Computed values

| Compound | Space group | System | Method | Vacuum work function [eV] |
|---|---|---|---|---|
| Al2BaMgSi | No. 44 | (010) facet, 9.2 Å thick film | r2SCAN | 3.3 |